Calculated properties

Compound; Symmetry; System; Functional; Result
yttrium scandium indium nitride (YScInN3); I4mm; substitutional oxygen impurity at the nitrogen site (O_N) (next to 4 In, 1 Sc and 1 Y), 6.67% O-doped; BLYP; "calculated largest Eg near the Fermi energy 0.806 eV; calculated highest occupied to lowest unoccupied eigenvalue gap 0.000 eV"
indium aluminum oxide (InAlO3); R3c; (11-20)-oriented surface, 5.2 Å thick film; DFT (PBEsol); ionization energy 6.5 eV